HSE06 on r²SCAN geometries predicts that a Ga atom (bonded to 4 O; 3.22 Å from the defect) at an O vacancy with one H 4.4 Å away (charge +1; as H on metal; the missing O was bonded to 1 In and 2 Ga; the metals nearest to the vacant site are Ga at 2.1 Å, Ga at 2.5 Å, In at 2.7 Å, In at 3.1 Å and Ga at 3.2 Å) in a-InGaO (In:Ga = 2:1) (remark: such values missed their lab check; a learned potential made the glass; the sign means little, as η is near 1) has a ⁷¹Ga NMR quadrupolar coupling parameter C_Q of 15.5 MHz.